Calculated properties

## trigonal Ba₃Cr₂PuO₉ in P3̄m1
r2SCAN+U results
magnetic moment: 0.00 μB/atom

## RbOsCl2F6 in Pmmn
r2SCAN+rVV10 results
magnetic moment: 0.00 μB/atom

## hexagonal Mn₅Si₃ in P6₃/mcm
r²SCAN results
magnetic moment: 1.75 μB/atom

## Ca4MnFe3Si10O30 in P1
r2SCAN+U results
magnetic moment: 0.00 μB/atom